First-principles data

Formula & Space group & Theory & N_3d(E_F) of Mn in states/(eV·Mn atom) & N_3d(E_F) of Ni in states/(eV·Ni atom) & N_5d(E_F) of Pt in states/(eV·Pt atom) \\
\hline
Pt3NiMn & Cmcm & r2SCAN & 0.27 & 0.93 & 0.54 \\